| crystal | symmetry | case | method | electronic DOS in a window of about ±0.4 eV centered on the Fermi energy [states/eV per atom] |
|---|---|---|---|---|
| orthorhombic IrRu5Ti6 | Immm, orthorhombic | scandium at the titanium position (next to 2 Ir and 6 Ru), 1/12 substitution | hybrid DFT (HSE06) | 0.193 |
| trigonal MoW2TaP4 | P3m1, trigonal | zirconium at the tungsten position (site 1 of 2), 1/8 substitution | DFT (r2SCAN) | 0.375 |
| orthorhombic CoZr2Ge | Pmc21, orthorhombic | - | MS-B86bl | 0.827 |
| monoclinic GeSi4C4Sn | Cm, monoclinic | neutral carbon-site vacancy (4-fold site), simulation box of 30 atoms | DFT (r2SCAN) | 0.136 |